Computed values

According to r²SCAN+rVV10 with HSE06 band edges, cubic CsH(110)/orthorhombic RbO(011) has a barrier height for holes going from CsH to RbO of -0.258 eV and a barrier height for electrons going from RbO to CsH of -0.535 eV.
According to r²SCAN+rVV10 with HSE06 band edges, cubic KCl(110)/tetragonal CuInSe$_{2}$(101) has a barrier height for holes going from KCl to CuInSe$_{2}$ of -3.08 eV and a barrier height for electrons going from CuInSe$_{2}$ to KCl of 2.77 eV.
At the r²SCAN+rVV10 with HSE06 band edges level, tetragonal K$_{2}$HgO$_{2}$(001)/cubic Si(100) shows a barrier height for holes going from K$_{2}$HgO$_{2}$ to Si of 0.0836 eV and a barrier height for electrons going from Si to K$_{2}$HgO$_{2}$ of 2.25 eV.
According to r²SCAN+rVV10 with HSE06 band edges, cubic Gd$_{2}$O$_{3}$(110)/SiC(110) [F-43m] (remark: 4f levels left out) has a barrier height for holes going from Gd$_{2}$O$_{3}$ to SiC of -1.81 eV and a barrier height for electrons going from SiC to Gd$_{2}$O$_{3}$ of 1.36 eV.
At the r²SCAN+rVV10 with HSE06 band edges level, Pn-3m Cu2O(110) on P63/mmc BN(0001) shows a barrier height for holes going from Cu$_{2}$O to BN of 2.67 eV and a barrier height for electrons going from BN to Cu$_{2}$O of -0.899 eV.
According to r²SCAN+rVV10 with HSE06 band edges, I-42d SiO2(100) on F-43m ScNiSb(110) has a barrier height for holes going from SiO$_{2}$ to ScNiSb of -4.82 eV and a barrier height for electrons going from ScNiSb to SiO$_{2}$ of 2.65 eV.
According to r²SCAN+rVV10 with HSE06 band edges, trigonal La$_{2}$O$_{2}$Se(01-11)/tetragonal CuInS$_{2}$(101) has a barrier height for holes going from La$_{2}$O$_{2}$Se to CuInS$_{2}$ of -0.219 eV and a barrier height for electrons going from CuInS$_{2}$ to La$_{2}$O$_{2}$Se of 1.85 eV.
At the r²SCAN+rVV10 with HSE06 band edges level, P-421m BaS3(100) on P21/c TaON(11-1) shows a barrier height for holes going from BaS$_{3}$ to TaON of 1.01 eV and a barrier height for electrons going from TaON to BaS$_{3}$ of 0.387 eV.
According to r²SCAN+rVV10 with HSE06 band edges, P-4m2 HgCdTe2(001) [zincblende (100)] on P21/c TaON(11-1) has a barrier height for holes going from HgCdTe$_{2}$ to TaON of 2.25 eV and a barrier height for electrons going from TaON to HgCdTe$_{2}$ of -0.395 eV.
According to r²SCAN+rVV10 with HSE06 band edges, R-3m RbLaSe2(0001) on P-3m1 SrMg2As2(0001) has a barrier height for holes going from RbLaSe$_{2}$ to SrMg$_{2}$As$_{2}$ of -0.967 eV and a barrier height for electrons going from SrMg$_{2}$As$_{2}$ to RbLaSe$_{2}$ of 0.0451 eV.
At the r²SCAN+rVV10 with HSE06 band edges level, Fm-3m SrO(100) on P212121 BaGeO3(001) shows a barrier height for holes going from SrO to BaGeO$_{3}$ of 2.08 eV and a barrier height for electrons going from BaGeO$_{3}$ to SrO of 1.35 eV.
At the r²SCAN+rVV10 with HSE06 band edges level, R-3m B(11-20) on F-43m BN(110) shows a barrier height for holes going from B to BN of 4.88 eV and a barrier height for electrons going from BN to B of 1.14 eV.